Calculated properties

W on Hf's site in HfO2 in Pca21 (charge -1, spin 3/2, about C1 symmetry, nucleus: Hf with 7 O at 2.05 to 2.22 Å, 3.4 Å from the atom with the most spin) was studied in DD-PBE0 on HSE06 geometries (remark: hardly checked against measurements for such a metal; the electron may be partly the host's own; the isotropic part lacks core polarization), where its isotropic ¹⁷⁷Hf hyperfine coupling a equals 9.17 MHz and its axial ¹⁷⁷Hf hyperfine coupling b (A∥ = a + 2b) equals -0.22 MHz. F on O's site in amorphous Ga-Zn oxide (Ga:Zn = 5:1) (at an O site originally bonded to Ga at 1.82 Å, Ga at 1.84 Å, Ga at 1.95 Å) was studied in HSE06 (remark: a learned potential made the glass; not checked against measurements; one site in one model; one of its charges may have a lower form; may include the glass's own relaxation; the ion has left its site, so it's more like an interstitial near a neutral vacancy; includes a lasting rearrangement of the glass), where its transition level below conduction band (+1/-1) equals -0.30 eV. Within dielectric-dependent range-separated hybrid r2SCAN, substitutional defect As_W in an unsupported 2H-WS2 sheet one monolayer thick (remark: such values missed their lab check) is found to have a transition level above valence band (+1/0) of 0.48 eV, a transition level below conduction band (+1/0) of 2.45 eV, a transition level relative to the vacuum level (+1/0) of -5.95 eV, a transition level above valence band (0/-1) of 1.55 eV, a transition level below conduction band (0/-1) of 1.38 eV and a transition level relative to the vacuum level (0/-1) of -4.88 eV. A Zn atom (bonded to 4 O; 3.62 Å from the defect) at an O vacancy holding two H (charge +2; as one H on metal and a hydroxyl; the missing O was bonded to 1 In and 3 Zn; nearest metals Zn at 1.9 Å, Zn at 2.0 Å, In at 2.2 Å, Zn at 2.2 Å and Zn at 2.8 Å) in amorphous In-Zn-O with In:Zn = 1:2 was studied in HSE06 on r2SCAN geometries (remark: such values missed their lab check; a learned potential made the glass), where its quadrupole coupling C_Q of ⁶⁷Zn equals -9.9 MHz. The nearest metal to an H on metal at interstitial H (charge -1) in amorphous In-Ga-Zn oxide (In:Ga:Zn = 3:1:2) was studied in r2SCAN ΔSCF (remark: not checked against measurements; a learned potential made the glass; some sites aren't minima in HSE06; some sites include a lasting rearrangement of the glass; most sites probably have a lower form), where its scatter (1σ) of the core-level Ga 2p binding-energy shift (over 5 sites where that is Ga) equals 0.21 eV and its scatter (1σ) of the core-level Zn 2p binding-energy shift (over 13 sites where that is Zn) equals 0.22 eV. Within DD-PBE0 on HSE06 geometries, the Al_La-H_i complex in hexagonal lanthanum oxide (charge 0, spin 1/2, about C1 symmetry, nucleus: Al with 4 O at 1.79 to 1.80 Å, part of the defect, 4.08 Å from the atom with the most spin) (remark: this charge is never the stable one; the cell is far too small for this state) is found to have a quadrupole coupling eQVzz/h of ²⁷Al of 7.08 MHz and a net spin on the atom (in its Voronoi cell) of 0.003 electrons. the reaction Co(tmeda)(C2H5)Cl* → Co(tmeda)Cl* + C2H5* on Co(0001) (tmeda: tetramethylethylenediamine) was studied in optB88-vdW//rev-vdW-DF2 (remark: this method puts whole depositions too far uphill; a pose with a barely broken bond is lower), where its reaction energy (each species adsorbed separately) equals -0.79 eV. gaseous Mo(dmae) (name: (2-dimethylaminoethoxo)molybdenum) was studied in G0W0@ωB97X-D3(BJ)//ωB97X-D3(BJ) (remark: not checked against measurements), where its binding energy of occupied level 1 (counted from the highest, with levels of like energy grouped) equals 5.8 eV, its binding energy of occupied level 2 (counted from the highest, with levels of like energy grouped) equals 7.0 eV, its binding energy of occupied level 3 (counted from the highest, with levels of like energy grouped) equals 7.4 eV, its binding energy of occupied level 4 (counted from the highest, with levels of like energy grouped) equals 7.8 eV, its binding energy of occupied level 5 (counted from the highest, with levels of like energy grouped) equals 9.6 eV and its binding energy of occupied level 6 (counted from the highest, with levels of like energy grouped) equals 10.0 eV. Within ωB97M-V/SMD//B3LYP-D4, the Si(OSiH3)3-OH + H2O Si-O bond-cleavage step in water with NH4⁺ help, on a cluster model of SiO2 (3 additional explicit water molecules, 1 M etchant, associative mechanism) (remark: this method missed its lab check) is found to have a Gibbs energy barrier at 25 °C (largest rise from the reactants or any minimum reached first) of 91.8 kJ/mol, a log10 of the Eyring rate per bond in s⁻¹ (25 °C, 1 mol/L of etchant) of -3.3 and a log10 of the second-order Eyring rate constant per bond in L mol⁻¹ s⁻¹ (25 °C, dilute limit) of -3.3. the aqueous cleavage of the Si-N bond of Si(NH2)2(OH)-NH2 (a cluster model of silicon nitride) by H3PO4 with H3O⁺ (3 further explicit waters, etchant at 1 mol/L, its parts already together, associative path) was studied in ωB97M-V/C-PCM//B3LYP-D4 (remark: this method missed its lab check; ωB97M-V's Si-N barriers are far below those from measured etch rates), where its Gibbs energy barrier at 25 °C (largest rise from the reactants or any minimum reached first) equals 42.4 kJ/mol and its log10 of the Eyring rate per bond in s⁻¹ (25 °C, 1 mol/L of preassociated etchant) equals 5.4. Within LAK on r2SCAN geometries, an O atom (bonded to 4 In; 3.51 Å from the defect) at an O vacancy holding two H (charge +2; as one H on metal and a hydroxyl; the missing O was bonded to 3 In; nearest metals In at 2.2 Å, In at 2.3 Å, In at 2.4 Å, In at 3.2 Å and In at 3.2 Å) in amorphous In2O3 (a-In2O3) (remark: such values missed their lab check; a learned potential made the glass) is found to have a quadrupole coupling C_Q of ¹⁷O of -2.51 MHz. the transition state of the gas-phase ligand exchange Ni(CH2CHCH2)Cp + GeH4 → NiHCp + GeH3CH2CHCH2 (triplet channel) was studied in ωB97X-D3(BJ), where its magnitude of the imaginary frequency equals 164 cm-1, its Ni-Ge distance (additional bond between the two reactants) equals 2.55 Å, its Ni-Ge Mayer bond order (additional bond between the two reactants) equals 0.34, its total Hirshfeld charge on the first reactant's atoms equals 0.11 e and its net spin population on the first reactant's atoms equals 1.87. Within ωB97M-V//ωB97X-D3(BJ), the gas-phase ligand exchange Rh(Me-amd)(CO)2 + AlCl3 → RhCl(CO)2 + Al(Me-amd)Cl2 (Me-amd: N,N'-dimethylacetamidinate) (remark: not checked against measurements) is found to have a transition-state enthalpy at 298 K (relative to the separated reactants, singlet path, step 1 of 2) of -152.5 kJ/mol. missing O atom near the interface of an Al2O3 film on Al0.25Ga0.75N(0001) (depth 0.8 Å in the amorphous Al2O3 from interface 1 (Ga-polar (0001) Al0.25Ga0.75N/a-Al2O3), site with 2 Al and 1 Ga neighbours) was studied in HSE06 (remark: one site in one model; a metastable level; this method missed its lab check; includes rebonding), where its vertical level above valence band of Al0.25Ga0.75N (charge +1 to 0) equals 3.52 eV, its relaxation energy after the vertical transition (charge +1 to 0) equals 1.48 eV, its vertical level above valence band of Al0.25Ga0.75N (charge 0 to +1) equals 0.41 eV, its relaxation energy after the vertical transition (charge 0 to +1) equals 1.63 eV and its mass-weighted displacement ΔQ between the charge states (+1/0) equals 5.9 amu^½ Å. A Ga atom (bonded to 4 O; 3.17 Å from the defect) at an O vacancy (charge +2; the missing O was bonded to 1 In and 2 Ga; nearest metals Ga at 1.8 Å, In at 2.4 Å, Ga at 2.7 Å, Ga at 3.2 Å and In at 3.6 Å) in amorphous InGaZnO_x (In/Ga/Zn molar ratio 1/1/2) was studied in HSE06 on r2SCAN geometries (remark: such values missed their lab check; a learned potential made the glass), where its quadrupole coupling C_Q of ⁷¹Ga equals 20.5 MHz. Within PBE0-D3(BJ)/SMD//B3LYP-D4, the aqueous cleavage of the B-O bond of B(OH)2-OSi(OH)3 (a cluster model of borosilicate glass) by H3PO4 with H3O⁺ (3 further explicit waters, etchant at 1 mol/L, its parts already together, associative path) (remark: this method missed its lab check; the change with temperature is unreliable) is found to have a log10 of the Eyring rate per bond in s⁻¹ (80 °C, 1 mol/L of preassociated etchant) of 2.4 and a log10 of the Eyring rate per bond in s⁻¹ (160 °C, 1 mol/L of preassociated etchant) of 2.2.